Calculations on KSnH (Ama2, orthorhombic) (-2% biaxial strain in the (001) plane) with GGA-PBEsol yield a lowest optical phonon frequency at Γ (imaginary shown as negative) of 26.91 cm⁻¹.